Computed values

r2SCAN meta-GGA gives the molybdenum iron aluminum boride Mo2FeAl4B2 (space group Pmmn) a B_0 of 184 GPa.
DFT (PBEsol) gives C3 Ca1 Li3 Mg2 P3 (space group P-3m1) a B_0 of 68 GPa.